DFT results

Within r2SCAN+rVV10//rev-vdW-DF2, adsorbed CO on the Al/Ru-terminated (110) surface of RuAl (lateral cell area: 1.01 nm²) (remark: not checked against measurements; the slab's lower magnetic state isn't used) is found to have a ΔE_ads per adsorbate (mean, 1.0 nm^-2, negative = exothermic) of -2.42 eV, a ΔE_ads per adsorbate (mean, 3.9 nm^-2, negative = exothermic) of -2.49 eV, a ΔE_ads per adsorbate (mean, 5.9 nm^-2, negative = exothermic) of -2.49 eV, a ΔE_ads per adsorbate (mean, 7.9 nm^-2, negative = exothermic) of -2.46 eV, a ΔE_ads per adsorbate (mean, 8.9 nm^-2, negative = exothermic) of -2.32 eV and a ΔE_ads per adsorbate (mean, 9.9 nm^-2, negative = exothermic) of -2.20 eV. Rh(100) slab with a CO adsorbate layer (lateral cell area: 1.16 nm²) was studied in r2SCAN+rVV10//rev-vdW-DF2, where its ΔE_ads per adsorbate (mean, 12.0 nm^-2, negative = exothermic) equals -2.12 eV and its ΔE_ads per adsorbate (mean, 13.8 nm^-2, negative = exothermic) equals -2.01 eV.